{"compound": "Hg2GeSiAs4", "space_group": "I-4", "system": "+2% strain along the [001] axis, no transverse cell relaxation", "method": "r2SCAN", "remark": "without LO-TO splitting", "ω_max(Γ) [cm^-1]": 354}